## surface reaction MoF_ad → Mo_ad + F_ad on C/Mo(110) (C precoverage 8.9 atoms nm⁻²), cell cross-section 1.12 nm^2
rev-vdW-DF2 results
remark: this method missed its lab check on clean surfaces' barriers; the layer has a lower arrangement that the search missed; the barrier may be too high, as the path starts above the reactants' lowest state; the surface itself rearranges; the layer rearranges into a higher form than its reference, and a lower one may exist; may include a further rebuilding of the surface; the barrier may be too low, as DFT didn't follow the whole path
TS energy shift, covered minus clean surface, gas-referenced: -1.07 eV

## reaction Ru(tmm)(CO)3* → Ru(CH2C(CH)CH2)(CO)3* + H* on Ru(0001) precovered with 3.1 tmm per nm², 1.59 nm² cell, tmm: trimethylenemethane
r²SCAN+rVV10//rev-vdW-DF2 results
remark: the same calculation in rev-vdW-DF2 missed its lab check on clean surfaces' barriers; it binds differently on the clean surface
TS energy shift, covered minus clean surface, gas-referenced: 3.80 eV